Computed values

[r²SCAN] A15 Mo3Ge (Pm-3n): electronic DOS in a window of about ±0.4 eV centered on the Fermi energy = 0.484 states/eV per atom